Simulation summary

cesium erbium gallium bromide Cs$_2$ErGaBr$_6$ (space group P2$_1$/c) by r²SCAN+rVV10 (remark: 4f levels left out) → calculated E$_g$ 3.53 eV
copper hafnium oxide CuHfO$_3$ (space group P$\bar{1}$) by DFT (r2SCAN) → formation energy -2.48 eV/atom
erbium aluminum nitride Er$_2$Al$_3$N$_5$ (space group Pmn2$_1$) by DFT (r2SCAN) → ρ$_{calc}$ 6.79 g/cm3, formation energy with respect to competing phases 52 meV per atom
TiFeSi (space group Pnma) by DFT (r2SCAN) → maximum atomic magnetic moment μ$_{max}$ 2.21 μ_B, magnetisation μ$_{0M}$ 0.58 T, absolute value of the spin polarization at E$_F$ 48 %, energetic preference for ferromagnetism over the lowest-lying alternative ordering 23 meV per magnetic atom
tantalum boride TaB$_6$ (space group P3m1) by DFT (r2SCAN) (remark: the magnetic order is undecided) → magnetic moment 0.02 μB per atom
MnSr$_3$SbF$_5$ (space group P6$_3$mc) by r²SCAN+U → ρ$_{calc}$ 4.50 g/cm3, formation energy with respect to competing phases 56 meV per atom
ScW2N5 (space group C2/c) by DFT (r2SCAN) → formation energy -0.84 eV/atom
Cu2FeF6 (space group P1) by r²SCAN+U → magnetic moment 0.00 μB per atom